DFT results

When SrHfPdAs₂ [I4̄m2, #119] (on the lattice of SrHfNiAs2) is calculated with HSE06 hybrid DFT (remark: without LO-TO splitting), the maximum zone-center phonon frequency (no LO-TO splitting) is 224 cm-1.
When Cd₄SSeTe₂ [P4̄2m, #111] (+4.5% shear strain between [001] and [100]) is calculated with PET-OMAD-S+D3(BJ) (machine-learned potential) (remark: without LO-TO splitting), the maximum zone-center phonon frequency (no LO-TO splitting) is 261 cm-1.
When Ba2LaNbO6 [C2/m] (+1% uniaxial strain along [010]) is calculated with r²SCAN+D3(BJ) (remark: without LO-TO splitting), the maximum zone-center phonon frequency (no LO-TO splitting) is 768 cm-1.
When Ge₅S₄Se [C2/m, #12] is calculated with PET-OMat-S (machine-learned potential) (remark: without LO-TO splitting), the maximum zone-center phonon frequency (no LO-TO splitting) is 212 cm-1.
When Zr₃MoIr₂ [Cmmm, #65] (on the lattice of Ti3MoIr2) is calculated with PET-MAD-S 1.6 (machine-learned potential) (remark: without LO-TO splitting), the maximum zone-center phonon frequency (no LO-TO splitting) is 297 cm-1.
When SrCa₂Al [P4/mmm, #123] is calculated with DFT-LDA (remark: without LO-TO splitting), the maximum zone-center phonon frequency (no LO-TO splitting) is 221 cm-1.
When Zr₄CN [Cmmm, #65] (+2% biaxial strain in the (010) plane, other dimensions held) is calculated with HSE06 hybrid DFT (remark: without LO-TO splitting), the maximum zone-center phonon frequency (no LO-TO splitting) is 588 cm-1.
When CaOF [C2/m, #12] is calculated with r2SCAN meta-GGA (remark: without LO-TO splitting), the maximum zone-center phonon frequency (no LO-TO splitting) is 899 cm-1.
When NaAlSe₂ [I4̄2d, #122] is calculated with r2SCAN meta-GGA (remark: without LO-TO splitting), the maximum zone-center phonon frequency (no LO-TO splitting) is 381 cm-1.
We ran r2SCAN meta-GGA on LiCdInSe₃ [Cm, #8] (+2.4% biaxial strain in the (001) plane, other dimensions held) (remark: without LO-TO splitting) and found that its maximum zone-center phonon frequency (no LO-TO splitting) is 330 cm-1.
We ran r²SCAN+D3(BJ) on AgGeSeS₂ [C2/m, #12] (+3% biaxial strain in the (001) plane, other dimensions held) (remark: without LO-TO splitting) and found that its maximum zone-center phonon frequency (no LO-TO splitting) is 394 cm-1.
We ran DFT (PBEsol) on Al₅P₄As [I4̄m2, #119] (-2.4% uniaxial strain along [100]) (remark: without LO-TO splitting) and found that its maximum zone-center phonon frequency (no LO-TO splitting) is 476 cm-1.
When MgLiVO₄ [Cmcm, #63] (at 2.5 GPa) is calculated with r2SCAN meta-GGA (remark: without LO-TO splitting), the maximum zone-center phonon frequency (no LO-TO splitting) is 928 cm-1.
We ran MACE-MPA-0+D3(BJ) (machine-learned potential) on KLaTi₂O₆ [Imm2, #44] (remark: without LO-TO splitting) and found that its maximum zone-center phonon frequency (no LO-TO splitting) is 812 cm-1.
When GaAlN2 [P3m1] is calculated with r2SCAN meta-GGA (remark: without LO-TO splitting), the maximum zone-center phonon frequency (no LO-TO splitting) is 723 cm-1.
We ran DFT (PBEsol) on ScInSe3 [P21/m] (remark: without LO-TO splitting) and found that its maximum zone-center phonon frequency (no LO-TO splitting) is 283 cm-1.
When Ag₃PS₄ [P4̄3m, #215] (+1.5% biaxial strain in the (111) plane, other dimensions held) is calculated with SOGGA11 (remark: without LO-TO splitting), the maximum zone-center phonon frequency (no LO-TO splitting) is 433 cm-1.
We ran rev-vdW-DF2 on KIrSe₂ [R3m, #160] (remark: without LO-TO splitting) and found that its maximum zone-center phonon frequency (no LO-TO splitting) is 216 cm-1.
When antifluorite Li₂Te is calculated with DFT (PBEsol) (remark: without LO-TO splitting), the maximum zone-center phonon frequency (no LO-TO splitting) is 305 cm-1.
We ran DFT (PBEsol) on ScCu₄Cd [F4̄3m, #216] (+2.4% biaxial strain in the (110) plane) (remark: without LO-TO splitting) and found that its maximum zone-center phonon frequency (no LO-TO splitting) is 299 cm-1.
When Sr2FeO3 [Immm] is calculated with DFT (PBEsol) (remark: without LO-TO splitting), the maximum zone-center phonon frequency (no LO-TO splitting) is 574 cm-1.
We ran PET-OMAD-S (machine-learned potential) on MgCu2Zn [Fm-3m] (remark: without LO-TO splitting) and found that its maximum zone-center phonon frequency (no LO-TO splitting) is 289 cm-1.
We ran DFT-LDA on rock-salt MgSe [Fm3̄m, #225] (-1% uniaxial strain along [111]) (remark: without LO-TO splitting) and found that its maximum zone-center phonon frequency (no LO-TO splitting) is 206 cm-1.
We ran DFT (PBEsol) on MgPd₃Ni₂ [P3̄m1, #164] (remark: without LO-TO splitting) and found that its maximum zone-center phonon frequency (no LO-TO splitting) is 318 cm-1.